Computed values

| crystal | symmetry | case | functional | remark | E_f [eV] |
|---|---|---|---|---|---|
| TiPd6Ni | P4/mmm | neutral Pd vacancy (site 2 of 2), 32-atom cell, from the pure elements | BEEF-vdW | doubtful: it includes the strain energy of another functional's geometry | 1.04 |
| cesium zirconate | Cmcm | neutral cesium vacancy defect (Vac_{Cs}), 36-atom cell, μi = μi(pure element) | HSE06 hybrid DFT | doubtful: it includes the strain energy of another functional's geometry | 3.98 |
| Sc3In2AlN6 | P-3m1 | neutral aluminum antisite on the indium site (Al_{In}), 36-atom cell, μi = μi(pure element) | rSCAN | doubtful: it includes the strain energy of another functional's geometry | -2.48 |
| HfTiS2Se2 | P2/m | neutral selenium vacancy defect (Vac_{Se}), 24-atom cell, μi = μi(pure element) | r2SCAN+D3(BJ) | - | 2.87 |
| GeSi7 | R3m | neutral Si vacancy (site 7 of 14), 48-atom cell, Ge-rich | MACE-MPA-0 (machine-learned potential) | doubtful: a label or description may not fit the structure that was computed | 2.11 |
| TiAuIn2 | P4/mmm | neutral titanium vacancy defect (Vac_{Ti}), 32-atom cell, μi = μi(pure element) | MACE-MPA-0 (machine-learned potential) | - | 0.61 |
| Y6TaNbO14 | C2/m | neutral oxygen vacancy defect (Vac_{O}) (site 2 of 5), 44-atom cell, μi = μi(pure element) | HSE06 hybrid DFT | - | 5.52 |
| Ba2Cu2SSe2 | C2/m | neutral selenium vacancy defect (Vac_{Se}), 28-atom cell, μi = μi(pure element) | HSE06 hybrid DFT | - | 3.77 |
| SnSSe | R3m | neutral interstitial hydrogen atom (H_{i}), 24-atom cell, μi = μi(pure element) | r2SCAN meta-GGA | - | 0.52 |
| SnGeSi | I-4m2 | neutral Ge vacancy, 30-atom cell, from the pure elements | HSE06 hybrid DFT | doubtful: it includes the strain energy of another functional's geometry | 2.73 |
| Cs2PdCuCl6 | I4/mmm | neutral interstitial cesium (Cs_{i}), 30-atom cell, μi = μi(pure element) | DFT-LDA | doubtful: it includes the strain energy of another functional's geometry | -1.42 |
| YScZnIn | F-43m | neutral In vacancy, 32-atom cell, from the pure elements | SG4 | doubtful: it includes the strain energy of another functional's geometry | 2.06 |